DFT results

According to HSE06, a defect pair of iron on the gallium site and carbon on the oxygen site (FeGa–CO) in beta-gallia (charge +1, spin 2, on the Ga site with 6 O at a mean 2.00 Å and the O site with 3 Ga at a mean 1.87 Å, about Cs symmetry, nucleus: Ga with 6 O at 1.93 to 2.08 Å, 3.08 Å from the atom with the most spin, mean of 2 alike) (remark: may be spin-contaminated) has a ⁶⁹Ga quadrupolar coupling constant C_Q of 12.0 MHz, an EFG asymmetry parameter η of 0.13, a Voronoi spin population of the atom of 0.003 electrons, a s-projected spin magnetization within the atom's PAW sphere of 0.001 electrons, a spin-up minus spin-down p occupation in the atom's PAW sphere of 0.002 electrons and a N_d↑ − N_d↓ in the atom's PAW sphere of 0.001 electrons.

According to DD-PBE0 on HSE06 geometries, Mg on Ga's site next to interstitial F in wurtzite GaN (space group P63mc) (charge -1, spin 1/2, about Cs symmetry, nucleus: Ga with 4 N at 1.95 to 1.96 Å, 2.7 Å from the atom with the most spin) has a ⁶⁹Ga quadrupolar coupling constant C_Q of 4.90 MHz and a Voronoi spin population of the atom of -0.001 electrons.

At the r²SCAN on HSE06 geometries level, a defect pair of tantalum on the tin site and gallium on the tin site (TaSn–GaSn) in rutile stannic oxide (charge +1, spin 1/2, about Cs symmetry, nucleus: Ga with 5 O at 1.94 to 2.16 Å, part of the defect, 2.16 Å from the atom with the most spin) shows a ⁶⁹Ga quadrupolar coupling constant C_Q of 21.9 MHz and a Voronoi spin population of the atom of -0.008 electrons.

At the DD-PBE0 on HSE06 geometries level, a defect pair of gallium on the silicon site and arsenic on the silicon site (GaSi–AsSi) in low quartz (silicon dioxide) (charge +1, spin 1/2, about C1 symmetry, nucleus: Ga with 4 O at 1.75 to 1.94 Å, part of the defect, 1.94 Å from the atom with the most spin) (remark: HSE06, which gave the structure, may spread the hole too far; the sign means little, as η is near 1) shows a ⁶⁹Ga quadrupolar coupling constant C_Q of -51.2 MHz.

At the r²SCAN on HSE06 geometries level, Ga on Hf's site next to W on Hf's site in HfZrO4 (space group Pc) (polar orthorhombic phase, Hf and Zr in alternate (001) planes, charge -2, spin 3/2, about C1 symmetry, nucleus: Ga with 6 O at 1.93 to 2.19 Å, part of the defect, 3.52 Å from the atom with the most spin) (remark: the sign means little, as η is near 1) shows a ⁶⁹Ga quadrupolar coupling constant C_Q of 9.96 MHz.

At the HSE06 level, Tc on Ga's site in InGaZnO4 (space group P2/m) (Ga and Zn ordered in rows, charge 0, spin 2, about Cs symmetry, nucleus: Ga with 5 O at 1.91 to 2.02 Å, 3.15 Å from the atom with the most spin) shows a ⁶⁹Ga quadrupolar coupling constant C_Q of 14.4 MHz, an EFG asymmetry parameter η of 0.33, a Voronoi spin population of the atom of 0.006 electrons, a s-projected spin magnetization within the atom's PAW sphere of 0.005 electrons and a spin-up minus spin-down p occupation in the atom's PAW sphere of 0.003 electrons.